crystal	symmetry	case	functional	shortest N-Al interatomic distance [angstrom]	separation of the nitrogen atom from the closest ideal N-neighboring aluminum lattice site [angstrom]	jump length λ of the nitrogen atom [angstrom]
niobium trialuminide (NbAl3)	I4/mmm	interstitial nitrogen diffusion, N adjacent to 4 Al at the highest saddle for diffusion parallel to the (001) plane	r²SCAN	1.77	1.36	2.72